[LDA+U] CuSiO3 (Pmma), Mg substituting for Si, 12.5% Mg (remark: not the ground state): total spin moment per cell = 6.015 μ_B, maximum local spin moment = 0.684 μ_B
[hybrid DFT (HSE06)] ZnMoO4 (P2/c), Se substituting for Zn, 1 in 4: total spin moment per cell = 2 μ_B
[DFT (r2SCAN)] CuMg₅O₆ (#12), Cu-site Fe (FeCu), 1 of 4 replaced: total spin moment per cell = 7 μ_B, maximum local spin moment = 3.939 μ_B
[r2SCAN+D4] Ga3AlP4 (P-1), neutral Al vacancy, 32-atom cell (remark: doubtful: the moment doesn't fit the electron count, so bands are partly filled on this k-mesh): total spin moment per cell = 0.571 μ_B, maximum local spin moment = 0.090 μ_B
[DFT (r2SCAN)] Sc3Co2Pd (P4/mmm), Al substituting for Co, 1 in 8 (remark: doubtful): total spin moment per cell = 3.363 μ_B
[DFT-LDA] In₂PSb (#6), neutral P vacancy (VP) (site 1 of 3), 24 atoms per supercell (remark: doubtful): total spin moment per cell = 0.135 μ_B, maximum local spin moment = 0.022 μ_B
[DFT (r2SCAN)] lithium orthotantalate (#12), neutral O vacancy (VO) (next to 5 Li and 1 Ta), 48 atoms per supercell (remark: doubtful): total spin moment per cell = 2 μ_B
[optB86b-vdW] double perovskite GeLa₂MgO₆, Ge-site Al (AlGe), 1 of 4 replaced: total spin moment per cell = 0.991 μ_B, maximum local spin moment = 0.054 μ_B
[DFT (r2SCAN)] BeS₅Zn₄ (#160), Zn-site Ga (GaZn) (site 1 of 4), 1 of 12 replaced: total spin moment per cell = 1 μ_B, maximum local spin moment = 0.261 μ_B
[vdW-DF-cx] C-type yttrium oxide, Y-site W (WY) (site 2 of 2), 1 of 16 replaced: total spin moment per cell = 3 μ_B
[BEEF-vdW] In₃Sc₃Se₈Ti (#166), In-site Cd (CdIn), 1 of 6 replaced (remark: doubtful): total spin moment per cell = 0.004 μ_B, maximum local spin moment = 0.000 μ_B
[hybrid DFT (HSE06)] Pd9NiSn2 (P4/mmm), Pb substituting for Sn, 1 in 4 (remark: doubtful: the cells may be in different spin or electronic states, so their differences needn't come from the stated change): total spin moment per cell = 4.723 μ_B
[DFT (r2SCAN)] CuFSeSr (#129), Se-site Sb (SbSe), 1 of 8 replaced (remark: doubtful): total spin moment per cell = 0.333 μ_B, maximum local spin moment = 0.051 μ_B
[DFT (r2SCAN)] wolframite-type ScTaO4 (P2/c), Cu substituting for Sc, 1 in 4: total spin moment per cell = 2 μ_B, maximum local spin moment = 1.042 μ_B
[DFT-LDA] As₂Ga₃P (#156), P-site Te (TeP) (site 2 of 2), 25% Te-doped (remark: doubtful): total spin moment per cell = 0.200 μ_B, maximum local spin moment = 0.026 μ_B
[DFT (PBEsol)] Rb3PoH (R-3m), neutral Rb interstitial, 35-atom cell (remark: doubtful: the moment doesn't fit the electron count, so bands are partly filled on this k-mesh): total spin moment per cell = 0.750 μ_B, maximum local spin moment = 0.093 μ_B
[PBEsol+D3(BJ)] La₂PoS₂ (#164), Po-site Bi (BiPo), 1 of 6 replaced (remark: doubtful: the moment doesn't fit the electron count, so bands are partly filled on this k-mesh): total spin moment per cell = 0.513 μ_B, maximum local spin moment = 0.303 μ_B
[DFT (r2SCAN)] tetragonal double perovskite barium holmium tantalate, O-site F (FO) (6-fold site), 16.7% F-doped (remark: doubtful): total spin moment per cell = 3.282 μ_B, maximum local spin moment = 3.693 μ_B
[LC-ωPBE] As₂BK₃ (#15), As-site S (SAs), 1 of 8 replaced: total spin moment per cell = 1 μ_B, maximum local spin moment = 0.232 μ_B
[hybrid DFT (HSE06)] FeLiO₆Pb₂ (#146), neutral Pb vacancy (VPb) (site 2 of 2), 40 atoms per supercell: total spin moment per cell = 8 μ_B, maximum local spin moment = 1.948 μ_B
[DFT-LDA] CsFH (#12), neutral Cs vacancy (VCs), 24 atoms per supercell: total spin moment per cell = 1 μ_B, maximum local spin moment = 0.225 μ_B
[M06-SX] CaFe₄La₃O₁₂ (#6), neutral O vacancy (VO) (site 5 of 8), 40 atoms per supercell: total spin moment per cell = 38 μ_B, maximum local spin moment = 4.305 μ_B
[PBEsol+SOC] Br₂FeH₄O₂ (#12), neutral O vacancy (VO), 36 atoms per supercell: total spin moment per cell = 15.99 μ_B, maximum local spin moment = 3.544 μ_B, maximum on-site orbital magnetic moment (absolute value) = 0.121 μ_B
[DFT (PBEsol)] N₂Si (#205), N-site Ni (NiN), 1 of 32 replaced: total spin moment per cell = 1 μ_B, maximum local spin moment = 0.321 μ_B